| compound | symmetry | functional | atomic volume [Å3/atom] |
|---|---|---|---|
| CdGaAsSe | R3m, No. 160 | LDA | 24.7 |